First-principles data

MACE-MPA-0 (machine-learned potential) predicts that ZrGe2S5Te (Cm) (remark: doubtful: it includes the strain energy of another functional's geometry) has an energy of mixing from Ge3S5Te and Zr3S5Te in the P31m structure of 15.72 meV/atom.